crystal & system & functional & remark & result \\
\hline
Ge-O bond breaking in the cluster Ge(GeH$_3$)$_2$(OH)-OGeH$_3$, modelling the native oxide of germanium, by HF$_2$⁻ in aqueous solution & 3 further explicit waters, etchant at 1 mol/L, associative path & r2SCAN-D4/SMD//B3LYP-D4 & this method missed its lab check & G(reactant complex) − G(separated reactants) at 25 °C 12.4 kJ mol⁻¹; ΔG‡(TS1) vs. separated reactants (Ge–F formation + H transfer, 25 °C) 41.1 kJ mol⁻¹; Gibbs free energy change for forming the intermediate adduct from the separated reactants at 25 °C 30.7 kJ mol⁻¹; ΔG of the product complex vs. separated reactants (25 °C) 22.0 kJ mol⁻¹ \\
(110)-oriented BaTiO$_3$/CaTiO$_3$ perovskite superlattice & 1 and 1 cation planes in turn, stress-free, space group Amm2, pseudocubic axes a ≤ b, single domain at 0 K and fixed strain & DFT (LDA) & the same calculation in r2SCAN+rVV10 missed its lab check; functionals give different forms of the perovskite cell; the cell is polar, so this may be a frozen ferroelectric's response & average static dielectric constant 44.2; ε$_⊥$(ω = 0) normal to the layers 36.8; static dielectric constant ε$_0$ in the a direction 51.5; b-axis static k value 19.9; static permittivity ε$_c$ 61.0 \\